Computed values

According to HSE06 on r2SCAN geometries, Mg substituting for Ga at the Ga core of an intrinsic (vacancy-type) Frank partial in GaAs in F-43m (Burgers vector b = 1/3⟨111⟩, dislocation line ∥ ⟨110⟩, stacking fault plane (111), most stable core found, defect spacing along the line 16.0 Å) (remark: not checked against measurements; includes the potential of a charged line, which depends on the cell) has an ε(+1/-1) − E_VBM,bulk at the core of 0.30 eV.

According to r2SCAN, substitutional Ni on the Si site at the C core of the vacancy Frank partial in SiC in P6_3mc (4H polytype, b = 1/4[0001], ξ along ⟨11-20⟩, faulted (0001) plane, lowest-energy core among those searched, 12.3 Å line length per defect) (remark: not checked against measurements) has an ε(+1/0) − E_VBM,bulk at the core of 0.64 eV, an ε(0/-1) − E_VBM,bulk at the core of 1.61 eV, a bulk defect level (+1/0) above Ev of 0.33 eV, a bulk defect level (0/-1) above Ev of 0.76 eV and a bulk defect level (-1/-2) above Ev of 2.13 eV.

At the r2SCAN level, interstitial gold atom at a pure-edge Lomer dislocation in Si in Fd-3m (Burgers vector 1/2⟨110⟩, line along ⟨110⟩, glide plane (001), core structure: 5/7 ring, one defect per 15.4 Å of line) (remark: not checked against measurements; the crystal between the cell's cores is strongly sheared) shows an ε(+1/0) − E_VBM,bulk at the core of 0.32 eV, an ε(0/-1) − E_VBM,bulk at the core of 0.46 eV, a bulk defect level (+1/0) above Ev of 0.68 eV and a bulk defect level (0/-1) above Ev of 0.70 eV.

At the r2SCAN level, Li_i at the P-terminated core of the Lomer dislocation in GaP in F-43m (Burgers vector 1/2⟨110⟩, line along ⟨110⟩, glide plane (001), core structure: 5/7 ring, one defect per 15.4 Å of line) (remark: not checked against measurements; includes the potential of a charged line, which depends on the cell; the crystal between the cell's cores is strongly sheared) shows an ε(+1/-1) − E_VBM,bulk at the core of 0.77 eV.